Calculated properties

crystal; symmetry; theory; formation energy [eV/atom]
Ni3CuAl2; P4/mmm; DFT (PBEsol); -0.5
AgAu₃Bi₄Cs₈; C2/m; PET-OMAD-S (machine-learned potential); -0.4